DFT results

When rhombohedral CaBi2SnO6 (calcium bismuth tin oxide) (space group R-3, #148) is calculated with DFT-HSE06, the theoretical electronic band gap is 3.89 eV.

When orthorhombic PtCuSn2 intermetallic (space group Pnnm, #58) (-3% equibiaxial strain in (001)) is calculated with DFT-PBE, the theoretical electronic band gap is 0.00 eV.